In3PS3 in Pmn2_1, at 600 K; r2SCAN+rVV10; κL,a: 2.3 W/(m K); lattice thermal conductivity κl in the b direction: 0.76 W/(m K); κL,c: 0.97 W/(m K)